Computed values

Task: estimate the MS1 result for Ag4Be2SiGeS8 (Amm2).
Answer: E_f -0.45 eV/atom